First-principles data

| compound | symmetry | functional | remark | net magnetic moment μ [μB/atom] |
|---|---|---|---|---|
| monoclinic Cs2AuCdAlSiP4 | P2, monoclinic | r2SCANh | - | 0.0 |
| tetragonal Sc2Pt2BiSb | P-4m2, tetragonal | HSE06 hybrid DFT | - | 0.0 |
| triclinic Ag(C3H4N2)2(BF4) | P-1, triclinic | r2SCAN+D4 | - | 0.0 |
| triclinic NiGa12O19 | P1, triclinic | r2SCAN meta-GGA | the magnetic order is undecided | 0.1 |
| ZnTi3O7 | Cc | HSE06 hybrid DFT | - | 0.0 |
| cubic TmMg7Pd8Sn8 | F-43m, cubic | r2SCAN meta-GGA | 4f moments left out | 0.0 |
| hexagonal Ba3Ir2O9 | P-6m2, hexagonal | HSE06 hybrid DFT | the magnetic order is undecided | 0.0 |
| GeSe2S8O18F6 | P-1 | r2SCAN+D4 | - | 0.0 |